Computed values

According to PBEsol+D3(BJ), In2GeSiO7 in Cm has an electron effective mass m* of 0.28 m_e. At the r2SCAN+SOC level, 4H-GeC (starting from P63mc structure 2) shows a volume of 11.9 Å³ per atom. According to PET-OMAD-S (machine-learned potential), ordered Hf₀.₅Zr₀.₅TaW in Pmma has a G_VRH of 47.35 GPa and a modulus of elasticity (Hill average) of 130.2 GPa. According to PBEsol, ZrCrN₂ in R3̄m has a mass per unit volume of 7.087 g/cm3, a mean distance to the closest neighbouring atom of 2.131 angstrom, an a-axis lattice constant of 3.136 angstrom, a cell length c of 14.13 angstrom and a mean distance between the chromium site and the 6 closest atoms of 2.099 angstrom. At the PBEsol level, InGaZnO₄ in R3m (-2% equibiaxial strain in (0001)) shows a strain energy of 8.740 meV/atom and an average in-plane normal stress (+ tensile, − compressive) of -6.014 GPa. According to MACE-MPA-0 (machine-learned potential), Bi2FeAlO6 in R3 (-1.5% uniaxial strain along [0001]) (remark: not the ground state) has a volume of 12.2 Å³ per atom. At the PBE level, CaNi₂B₂ in Fddd shows a ΔH_f of -0.27 eV atom⁻¹. At the PBE+D3(BJ) level, TaW₃Se₅Te₃ in Pm (uniaxial [100] strain of -0.75%) (remark: doubtful) shows an average DOS within approximately ±0.4 eV of the Fermi level of 0.298 states/eV per atom. At the MACE-MPA-0 (machine-learned potential) level, Al₄GeO₈ in C2/m shows a G_VRH of 95.34 GPa, a modulus of elasticity (Hill average) of 240.8 GPa, a Poisson's ratio ν_H in the Hill approximation of 0.263, a polycrystalline longitudinal elastic wave velocity v_l of 8.762 km/s, a transverse wave speed c_T in a polycrystalline solid of 4.969 km/s and a Debye temperature from elastic constants of 758.3 K. At the PBE level, FeMoPBi in P3m1 (under +2.25% shear between [0001] and [11̄00]) (remark: doubtful: it includes the strain energy of another functional's geometry) shows a strain energy of 2.325 meV/atom. According to LDA, Sn₃HfF₁₀ in Pmmm (at 12 GPa) has a computed band gap of 1.99 eV. At the PBEsol level, AgHgIn₆ in P6̄m2 (-1% equibiaxial strain in (0001)) shows a volume of 23.7 Å³ per atom.